{"formula": "rocksalt LaS", "sg": "Fm-3m, no. 225", "case": "+2% biaxial (001) strain at constant perpendicular cell length", "xc": "PET-OMat-S (machine-learned potential)", "lowest optical phonon at the zone centre (negative if imaginary) [cm⁻¹]": 224.9}
{"formula": "Au5Hg", "sg": "P3m1", "xc": "PET-OMAD-S (machine-learned potential)", "lowest optical phonon at the zone centre (negative if imaginary) [cm⁻¹]": 10.61}
{"formula": "ordered Mg0.5Zn0.5O", "sg": "R-3m, no. 166", "case": "uniaxial strain ∥ [1-100]: +1%", "xc": "DFT-PBE", "lowest optical phonon at the zone centre (negative if imaginary) [cm⁻¹]": 179.1}
{"formula": "ordered In0.5Ga0.5N", "sg": "P3m1, no. 156", "xc": "SevenNet-l3i5 (machine-learned potential)", "lowest optical phonon at the zone centre (negative if imaginary) [cm⁻¹]": 108.9}
{"formula": "ordered Cd0.5Zn0.5Te0.25Se0.75", "sg": "Fmm2, no. 42", "xc": "DFT-PBE", "lowest optical phonon at the zone centre (negative if imaginary) [cm⁻¹]": 49.35}
{"formula": "TiGeO4", "sg": "F-43m", "xc": "MACE-MPA-0+D3(BJ) (machine-learned potential)", "lowest optical phonon at the zone centre (negative if imaginary) [cm⁻¹]": -86.54}
{"formula": "ordered Ge0.25Si0.75", "sg": "P3m1, no. 156", "case": "+1.2% isotropic strain within the (0001) plane", "xc": "Tersoff (force field)", "lowest optical phonon at the zone centre (negative if imaginary) [cm⁻¹]": 141.3}
{"formula": "ordered Ga0.5Al0.5N", "sg": "R-3m, no. 166", "xc": "PET-MAD-S 1.6 (machine-learned potential)", "lowest optical phonon at the zone centre (negative if imaginary) [cm⁻¹]": 136.0}